scalar-relativistic r2SCAN run on Co–Tc pair (neutral atoms, isolated), lowest state found, impact parameter b = 0, vs. Ecm (remark: not checked against measurements; r2SCAN's free Co atom has a configuration that isn't the lowest in CCSD(T); r2SCAN's free Tc atom has a configuration that isn't the lowest in CCSD(T)) finished: apsis of the collision at 1 eV = 1.640 Å, apsis of the collision at 3 eV = 1.556 Å, apsis of the collision at 10 eV = 1.405 Å, apsis of the collision at 30 eV = 1.225 Å, apsis of the collision at 100 eV = 1.004 Å
scalar-relativistic r2SCAN run on Ar–Hf pair (neutral atoms, isolated), lowest state found, impact parameter b = 0, vs. Ecm (remark: not checked against measurements; lacks spin-orbit coupling, which matters here) finished: apsis of the collision at 1 eV = 2.331 Å, apsis of the collision at 3 eV = 2.007 Å, apsis of the collision at 10 eV = 1.687 Å, apsis of the collision at 30 eV = 1.392 Å, apsis of the collision at 100 eV = 1.083 Å
scalar-relativistic r2SCAN run on Cu–Se pair (neutral atoms, isolated), lowest state found, impact parameter b = 0, vs. Ecm (remark: not checked against measurements) finished: apsis of the collision at 1000 eV = 0.574 Å, apsis of the collision at 3000 eV = 0.3999 Å
scalar-relativistic CCSD(T) run on Ar–Ru pair (neutral atoms, isolated), lowest state found, impact parameter b = 0, vs. Ecm (remark: not checked against measurements) finished: apsis of the collision at 3 eV = 1.890 Å, apsis of the collision at 10 eV = 1.594 Å, apsis of the collision at 30 eV = 1.318 Å, apsis of the collision at 100 eV = 1.031 Å, apsis of the collision at 300 eV = 0.802 Å, apsis of the collision at 1000 eV = 0.563 Å
scalar-relativistic Hartree-Fock run on Sb–Hg pair (neutral atoms, isolated), lowest state found, impact parameter b = 0, vs. Ecm (remark: not checked against measurements) finished: apsis of the collision at 1 eV = 2.538 Å, apsis of the collision at 3 eV = 2.213 Å, apsis of the collision at 10 eV = 1.877 Å, apsis of the collision at 30 eV = 1.588 Å, apsis of the collision at 100 eV = 1.294 Å, apsis of the collision at 300 eV = 1.038 Å
scalar-relativistic PBE0 run on an isolated pair of neutral Al and Br atoms, lowest electronic state found, head-on collision, by centre-of-mass energy (remark: not checked against measurements) finished: apsis of the collision at 1000 eV = 0.4886 Å, apsis of the collision at 3000 eV = 0.3204 Å
scalar-relativistic PBE0 run on Au–Bi pair (neutral atoms, isolated), lowest state found, impact parameter b = 0, vs. Ecm (remark: not checked against measurements; lacks spin-orbit coupling, which matters here) finished: apsis of the collision at 1 eV = 2.070 Å, apsis of the collision at 3 eV = 1.980 Å, apsis of the collision at 10 eV = 1.807 Å, apsis of the collision at 30 eV = 1.593 Å, apsis of the collision at 100 eV = 1.327 Å
scalar-relativistic r2SCAN run on Ti–I pair (neutral atoms, isolated), lowest state found, impact parameter b = 0, vs. Ecm (remark: not checked against measurements) finished: apsis of the collision at 300 eV = 0.871 Å, apsis of the collision at 1000 eV = 0.613 Å, apsis of the collision at 3000 eV = 0.4278 Å
scalar-relativistic ωB97M-V run on H–Fe pair (neutral atoms, isolated), lowest state found, impact parameter b = 0, vs. Ecm (remark: not checked against measurements) finished: apsis of the collision at 1 eV = 1.060 Å, apsis of the collision at 3 eV = 0.973 Å, apsis of the collision at 10 eV = 0.807 Å, apsis of the collision at 30 eV = 0.618 Å, apsis of the collision at 100 eV = 0.4268 Å, apsis of the collision at 300 eV = 0.2822 Å
scalar-relativistic PBE0 run on Cr–Y pair (neutral atoms, isolated), lowest state found, impact parameter b = 0, vs. Ecm (remark: not checked against measurements) finished: apsis of the collision at 1000 eV = 0.578 Å, apsis of the collision at 3000 eV = 0.3986 Å
scalar-relativistic Hartree-Fock run on an isolated pair of neutral Ti and Xe atoms, lowest electronic state found, head-on collision, by centre-of-mass energy (remark: not checked against measurements) finished: apsis of the collision at 1 eV = 2.856 Å, apsis of the collision at 3 eV = 2.327 Å, apsis of the collision at 10 eV = 1.898 Å, apsis of the collision at 30 eV = 1.541 Å, apsis of the collision at 100 eV = 1.176 Å, apsis of the collision at 300 eV = 0.887 Å
scalar-relativistic MP2 run on Ar–Y pair (neutral atoms, isolated), lowest state found, impact parameter b = 0, vs. Ecm (remark: not checked against measurements) finished: apsis of the collision at 1 eV = 2.426 Å, apsis of the collision at 3 eV = 2.089 Å, apsis of the collision at 10 eV = 1.738 Å, apsis of the collision at 30 eV = 1.420 Å, apsis of the collision at 100 eV = 1.083 Å, apsis of the collision at 300 eV = 0.810 Å
scalar-relativistic LDA run on an isolated pair of neutral Ta and Au atoms, lowest electronic state found, head-on collision, by centre-of-mass energy (remark: not checked against measurements) finished: apsis of the collision at 1000 eV = 0.769 Å, apsis of the collision at 3000 eV = 0.584 Å
scalar-relativistic r2SCAN run on an isolated pair of neutral Ga and Te atoms, lowest electronic state found, head-on collision, by centre-of-mass energy (remark: not checked against measurements) finished: apsis of the collision at 1 eV = 1.853 Å, apsis of the collision at 3 eV = 1.774 Å, apsis of the collision at 10 eV = 1.609 Å, apsis of the collision at 30 eV = 1.389 Å, apsis of the collision at 100 eV = 1.119 Å, apsis of the collision at 300 eV = 0.889 Å
scalar-relativistic ωB97M-V run on Si–Cd pair (neutral atoms, isolated), lowest state found, impact parameter b = 0, vs. Ecm (remark: not checked against measurements) finished: apsis of the collision at 1 eV = 1.995 Å, apsis of the collision at 3 eV = 1.826 Å, apsis of the collision at 10 eV = 1.566 Å, apsis of the collision at 30 eV = 1.295 Å, apsis of the collision at 100 eV = 1.016 Å, apsis of the collision at 300 eV = 0.786 Å
scalar-relativistic CCSD(T) run on Ag–Os pair (neutral atoms, isolated), lowest state found, impact parameter b = 0, vs. Ecm (remark: not checked against measurements; lacks spin-orbit coupling, which matters here) finished: apsis of the collision at 1 eV = 2.083 Å, apsis of the collision at 3 eV = 1.959 Å, apsis of the collision at 10 eV = 1.742 Å, apsis of the collision at 30 eV = 1.485 Å, apsis of the collision at 100 eV = 1.210 Å
scalar-relativistic ωB97M-V run on O–As pair (neutral atoms, isolated), lowest state found, impact parameter b = 0, vs. Ecm (remark: not checked against measurements) finished: apsis of the collision at 1000 eV = 0.4039 Å, apsis of the collision at 3000 eV = 0.2594 Å
scalar-relativistic ωB97M-V run on Al–Zr pair (neutral atoms, isolated), lowest state found, impact parameter b = 0, vs. Ecm (remark: not checked against measurements) finished: apsis of the collision at 1000 eV = 0.509 Å, apsis of the collision at 3000 eV = 0.3343 Å
scalar-relativistic PBE0 run on Ti–La pair (neutral atoms, isolated), lowest state found, impact parameter b = 0, vs. Ecm (remark: not checked against measurements) finished: apsis of the collision at 1000 eV = 0.610 Å, apsis of the collision at 3000 eV = 0.4336 Å
scalar-relativistic MP2 run on Ag–Te pair (neutral atoms, isolated), lowest state found, impact parameter b = 0, vs. Ecm (remark: not checked against measurements) finished: apsis of the collision at 1 eV = 1.975 Å, apsis of the collision at 3 eV = 1.882 Å, apsis of the collision at 10 eV = 1.703 Å, apsis of the collision at 30 eV = 1.487 Å, apsis of the collision at 100 eV = 1.226 Å, apsis of the collision at 300 eV = 0.983 Å
scalar-relativistic ωB97M-V run on Co–Au pair (neutral atoms, isolated), lowest state found, impact parameter b = 0, vs. Ecm (remark: not checked against measurements) finished: apsis of the collision at 1 eV = 1.893 Å, apsis of the collision at 3 eV = 1.794 Å, apsis of the collision at 10 eV = 1.604 Å, apsis of the collision at 30 eV = 1.375 Å, apsis of the collision at 100 eV = 1.105 Å, apsis of the collision at 300 eV = 0.873 Å
scalar-relativistic PBE0 run on homonuclear pair of neutral fluorine atoms in isolation, lowest state found, impact parameter b = 0, vs. Ecm (remark: not checked against measurements) finished: apsis of the collision at 1 eV = 1.115 Å, apsis of the collision at 3 eV = 1.052 Å, apsis of the collision at 10 eV = 0.935 Å, apsis of the collision at 30 eV = 0.791 Å, apsis of the collision at 100 eV = 0.613 Å, apsis of the collision at 300 eV = 0.4474 Å
scalar-relativistic LDA run on V–In pair (neutral atoms, isolated), lowest state found, impact parameter b = 0, vs. Ecm (remark: not checked against measurements) finished: apsis of the collision at 1000 eV = 0.605 Å, apsis of the collision at 3000 eV = 0.4217 Å
scalar-relativistic PBE0 run on Cs–Os pair (neutral atoms, isolated), lowest state found, impact parameter b = 0, vs. Ecm (remark: not checked against measurements; lacks spin-orbit coupling, which matters here) finished: apsis of the collision at 1 eV = 2.116 Å, apsis of the collision at 3 eV = 1.968 Å, apsis of the collision at 10 eV = 1.764 Å, apsis of the collision at 30 eV = 1.543 Å, apsis of the collision at 100 eV = 1.270 Å
scalar-relativistic MP2 run on He–Tc pair (neutral atoms, isolated), lowest state found, impact parameter b = 0, vs. Ecm (remark: not checked against measurements) finished: apsis of the collision at 1 eV = 1.927 Å, apsis of the collision at 3 eV = 1.446 Å, apsis of the collision at 10 eV = 1.119 Å, apsis of the collision at 30 eV = 0.878 Å, apsis of the collision at 100 eV = 0.631 Å, apsis of the collision at 300 eV = 0.4421 Å
scalar-relativistic ωB97M-V run on N–Cu pair (neutral atoms, isolated), lowest state found, impact parameter b = 0, vs. Ecm (remark: not checked against measurements) finished: apsis of the collision at 1 eV = 1.369 Å, apsis of the collision at 3 eV = 1.292 Å, apsis of the collision at 10 eV = 1.144 Å, apsis of the collision at 30 eV = 0.957 Å, apsis of the collision at 100 eV = 0.727 Å, apsis of the collision at 300 eV = 0.543 Å
scalar-relativistic Hartree-Fock run on Ne–Mg pair (neutral atoms, isolated), lowest state found, impact parameter b = 0, vs. Ecm (remark: not checked against measurements) finished: apsis of the collision at 1 eV = 1.981 Å, apsis of the collision at 3 eV = 1.544 Å, apsis of the collision at 10 eV = 1.247 Å, apsis of the collision at 30 eV = 1.020 Å, apsis of the collision at 100 eV = 0.782 Å, apsis of the collision at 300 eV = 0.515 Å
scalar-relativistic ωB97M-V run on Zr–Nb pair (neutral atoms, isolated), lowest state found, impact parameter b = 0, vs. Ecm (remark: not checked against measurements) finished: apsis of the collision at 1 eV = 1.723 Å, apsis of the collision at 3 eV = 1.665 Å, apsis of the collision at 10 eV = 1.539 Å, apsis of the collision at 30 eV = 1.366 Å, apsis of the collision at 100 eV = 1.133 Å, apsis of the collision at 300 eV = 0.906 Å
scalar-relativistic ωB97M-V run on Fe–Pt pair (neutral atoms, isolated), lowest state found, impact parameter b = 0, vs. Ecm (remark: not checked against measurements; lacks spin-orbit coupling, which matters here) finished: apsis of the collision at 1 eV = 1.761 Å, apsis of the collision at 3 eV = 1.685 Å, apsis of the collision at 10 eV = 1.529 Å, apsis of the collision at 30 eV = 1.323 Å, apsis of the collision at 100 eV = 1.076 Å
scalar-relativistic PBE0 run on Sn–La pair (neutral atoms, isolated), lowest state found, impact parameter b = 0, vs. Ecm (remark: not checked against measurements) finished: apsis of the collision at 1 eV = 2.185 Å, apsis of the collision at 3 eV = 2.080 Å, apsis of the collision at 10 eV = 1.872 Å, apsis of the collision at 30 eV = 1.612 Å, apsis of the collision at 100 eV = 1.286 Å, apsis of the collision at 300 eV = 1.006 Å
scalar-relativistic CCSD(T) run on an isolated pair of neutral Tl and Bi atoms, lowest electronic state found, head-on collision, by centre-of-mass energy (remark: not checked against measurements) finished: apsis of the collision at 300 eV = 1.088 Å
scalar-relativistic LDA run on N–Al pair (neutral atoms, isolated), lowest state found, impact parameter b = 0, vs. Ecm (remark: not checked against measurements) finished: apsis of the collision at 1000 eV = 0.2966 Å, apsis of the collision at 3000 eV = 0.1673 Å